First-principles data

* BiScO₃ (bismuth scandate) (C2/c), (201̄)-oriented surface, half a layer of Sc termination above Bi: r2SCAN empty surface states below conduction bottom 0.22 eV, tensile surface stress averaged over directions 0.9 N/m
* AgAs₃O₈(110) slab (C2/m), half a layer of AgAs termination above 2 O: r2SCAN empty surface states below conduction bottom 0.82 eV, tensile surface stress averaged over directions 0.0 N/m
* Sc₃MnAg₃S₈(0001) slab (R3̄m), half a layer of Ag termination above 4 S: r2SCAN empty surface states below conduction bottom 0.12 eV, tensile surface stress averaged over directions -0.5 N/m
* minrecordite (CaZnC₂O₆), (0001)-oriented surface, half a layer of Zn termination above CO₃: r2SCAN empty surface states below conduction bottom 0.14 eV, tensile surface stress averaged over directions -0.5 N/m